Calculated properties

* Mn5Sn (Cmmm): PBEsol heat of formation 0.05 eV per atom
* Zn2SnS4 (I-42m): PBEsol electron band mass 0.22 m_0
* Ir3Ru (P4/mmm): HSE06 volume 13.8 Å³/atom
* ZrMoSe4 (P-6m2), constrained to the TiMoSe4 lattice: PBEsol+DMFT (remark: doubtful: differences from other cells or methods may come from unequal k-meshes, smearings or other settings) effective mass enhancement 1.018
* BaAgBSe3 (C2/m), at 6 GPa: LDA calculated VBM–CBM gap 0.67 eV
* AgCu2SiS4 (I-42m): r²SCAN ρ(300 K) 92.4 uOhm cm
* Al3PAs2 (I-4m2), +2% biaxial strain in the (001) plane: PBEsol+D3 E(ε) − E(0) 5.796 meV per atom, average in-plane stress (tensile positive) 2.097 GPa
* Rb3AsO4 (P63): LDA (remark: doubtful: it includes the strain energy of another functional's geometry) heat of formation -1.74 eV per atom; vs experimental value: Rb3AsO4 (phase not stated): formation enthalpy = -1669 kJ/mol (single crystal, 298.15 K)
* Ti2InC MAX phase, uniaxially strained by -2.25% along [0001], zero transverse strain: r²SCAN mean nearest-neighbour distance 2.329 Å, shortest center-to-vertex distance in the Ti coordination polyhedron 2.116 Å, distance from Ti to its farthest first-shell neighbor 2.116 Å
* LaTaAs2 (R-3m), constrained to the LaHfAs2 lattice: HSE06 calculated VBM–CBM gap 0.00 eV
* CdSn (Pm-3m): HSE03 density of states N(E) averaged over approximately EF ± 0.2 eV 0.437 states/eV per atom
* MnNiPdS6 (P312): r²SCAN+rVV10 (remark: not the ground state) crystallographic density Dx 4.276 g cm⁻³, mean nearest-neighbour distance 2.289 Å, lattice constant a 5.887 Å, lattice parameter c 5.336 Å, ⟨d⟩ from the S site to its 3 NNs 2.327 Å
* HfTe2 (P63mc): HSE06+D3(BJ) volume 28.7 Å³/atom
* HfMo5Ge2 (P-4m2): r²SCAN basal-plane resistivity due to electron-phonon scattering at 300 K 25.93 uOhm cm, phonon-limited resistivity along the c axis at 300 K 42.12 uOhm cm, λ 0.511, average distance an electron travels between collisions at 300 K 4.693 nm
* MgLa2 (Cmcm), -0.5% biaxial strain in the (001) plane: HSE06 density of states N(E) averaged over approximately EF ± 0.2 eV 1.004 states/eV per atom, E(ε) − E(0) 0.270 meV per atom, average in-plane stress (tensile positive) -0.344 GPa
* Na3BiSe4 (I-42m): PBEsol (remark: without LO-TO splitting) highest optical phonon frequency at Γ 206 1/cm
* AlVO4 (C2/m): r²SCAN (remark: doubtful) directional harmonic mean hole mass ⟨1/mh*⟩⁻¹ 3.290 m_0
* ZrCu2Ni2Ga (Imm2): r²SCAN+SOC density of states N(E) averaged over approximately EF ± 0.2 eV 0.693 states/eV per atom
* MgCrH6 (R-3): PBEsol crystallographic density Dx 2.772 g cm⁻³, mean nearest-neighbour distance 1.752 Å, lattice parameter c 7.202 Å, ⟨d⟩ from the H site to its 2 NNs 1.711 Å
* Ti2CoAl3 (P4/mmm): r²SCAN crystallographic density Dx 4.520 g cm⁻³, mean nearest-neighbour distance 2.627 Å, lattice constant a 2.811 Å, lattice parameter c 10.96 Å, ⟨d⟩ from the Ti site to its 12 NNs 2.830 Å
* SrAs2Se4 (P1): r²SCAN mean high-frequency relative permittivity 7.320, directionally averaged long-wavelength refractive index 2.705
* Hf2N (R-3m): r²SCAN crystallographic density Dx 13.25 g cm⁻³, mean nearest-neighbour distance 2.237 Å, lattice constant a 3.219 Å, lattice parameter c 15.54 Å, minimum distance from Hf to any other atom 2.237 Å
* PdCd (Pm-3m): HSEsol (remark: doubtful) mean Fermi velocity ⟨vF⟩ 9.076 10⁵ m/s
* Ruddlesden-Popper Ba2SnO4 (I4/mmm): HSE06+BSE refractive index at λ = 589 nm from the Bethe–Salpeter equation 2.138
* SrCdF4 (Cmc21): r²SCAN crystallographic density Dx 4.842 g cm⁻³, mean nearest-neighbour distance 2.240 Å, lattice constant a 4.249 Å, lattice parameter b 16.14 Å, lattice parameter c 5.524 Å, average distance between Sr and its 9 nearest neighbours 2.642 Å
* Sc6Ir3Ni2Pd (Cmmm): PET-OMat-S (machine-learned potential) heat of formation -0.83 eV per atom
* RhF3 (R-3c): PBEsol elastic stiffness coefficient c44 65.55 GPa, polycrystalline Poisson's ratio ν (Hill average) 0.253, speed of sound (longitudinal, polycrystalline) 4.491 km s⁻¹, speed of sound (shear waves, polycrystal) 2.582 km s⁻¹, Debye temperature (elastic) 376.4 K
* Ga8As7Sb (P-4m2): PBEsol heat of formation -0.28 eV per atom
* Na2HfF6 (P-62m): TASK electron band mass 2.58 m_0
* HgZnSeTe (R3m): SevenNet-l3i5+D3(BJ) (machine-learned potential) (remark: without LO-TO splitting) highest optical phonon frequency at Γ 207 1/cm
* K3ScNb2O8 (P-3m1): HSE06 calculated minimum direct band gap 5.708 eV
* BaAl2S4 (Ama2): LDA (remark: doubtful: it includes the strain energy of another functional's geometry) heat of formation -1.52 eV per atom